Crystal; Symmetry; Method; B0 [GPa]
KLi₂NaSe₂; P4mm; PBE+D3(BJ); 30